crystal, case, theory, remark, result
non-crystalline Si3N4 with 4.3 surface NH2 and 4.3 surface NH per square nanometer, "reaction N-H* + CoCp2 → N-Co(C5H5)* + CpH (CoCp2 = bis(cyclopentadienyl)cobalt), 1.16 nm² cell", HSE06-D3(BJ)//r2SCAN+rVV10, not checked against measurements; its edge-sharing tetrahedra may be unusually reactive; its electronic state is in doubt; one patch of a glass that a learned potential made; the slab has a lower form, ΔE_rxn (separated reactants → separated products) 0.70 eV; desorption energy E_des of the gas-phase product 0.83 eV
otherwise H-terminated Ge(001)-(2×1), "reaction CH3* + H* → CH4(g) (recombinative desorption) at the two atoms of one dimer (Ge-CH3 and Ge-H), 2.56 nm² cell", HSE06-D3(BJ)//r2SCAN+rVV10 with a ωB97M-V cluster correction, not checked against measurements, "ΔE_rxn (separated products) 1.15 eV; reaction energy, final state = products on the surface before desorption 0.95 eV; desorption energy E_des (gaseous product) 0.21 eV"
CH2N(ads) → HCN(ads) + H(ads) on the Cu(111) surface, -, r2SCAN+rVV10//rev-vdW-DF2, not checked against measurements, "reaction energy E_rxn, non-interacting separate adsorbates 0.59 eV"
reaction Me-amd* → CH3CNCH3* + CH3N* on Si-terminated IrSi(011) (axes b < a < c), "Me-amd: N,N'-dimethylacetamidinate", RPBE//rev-vdW-DF2, not checked against measurements, "reaction energy E_rxn, non-interacting separate adsorbates 0.88 eV"
SiHCl(ads) → SiCl(ads) + H(ads) on the Co(0001) surface, -, rev-vdW-DF2, not checked against measurements, "reaction energy E_rxn, non-interacting separate adsorbates -0.61 eV"
"CCHCHCC(a) → CHCC(a) + CHC(a), NiAl(110), Al/Ni termination", -, r2SCAN+rVV10//rev-vdW-DF2, not checked against measurements, "reaction energy E_rxn, non-interacting separate adsorbates 0.62 eV"
scission of surface-bound CHCC(O)CCHCHC into surface-bound CCHCHCC(C)O and CH on Ir(111), -, r2SCAN+rVV10//rev-vdW-DF2, not checked against measurements, "reaction energy E_rxn, non-interacting separate adsorbates -0.27 eV"
the reaction AlH* → Al* + H* on Al-terminated RuAl(100), -, rev-vdW-DF2, this method puts whole depositions too far uphill, "reaction energy E_rxn, non-interacting separate adsorbates 0.35 eV"
bare Si(100)-p(2×2) buckled-dimer surface, "etch step (*Si)2(*SiF)SiF → the surface without it + SiF2(g) (SiF2 leaving, with its neighbour's F; once the site has reacted with 1 F2), 1.18 nm² cell", HSE06-D3(BJ)//r2SCAN+rVV10, r2SCAN+rVV10 missed its lab check on desorption; for the first to leave a perfect terrace; other bonds change too, ΔE_rxn (to separated products) 5.00 eV
dissociation of Al(CH3CH(CH2)CH3)Cl2* into Al(CH3CH(CH2)CH3)Cl* and Cl* on Al-terminated Al3Ti(110), -, r2SCAN+rVV10//rev-vdW-DF2, this method puts whole depositions too far uphill, "reaction energy E_rxn, non-interacting separate adsorbates 0.22 eV"
the reaction SiC* → C* + Si* on Si-terminated NiSi2(111), -, rev-vdW-DF2, not checked against measurements, "reaction energy E_rxn, non-interacting separate adsorbates 0.21 eV"
reaction Ta(CH3NCH2)* → Ta* + CH3NCH2* on N-terminated ε-TaN(10-11), -, rev-vdW-DF2, this method puts whole depositions too far uphill, "reaction energy E_rxn, non-interacting separate adsorbates 0.30 eV"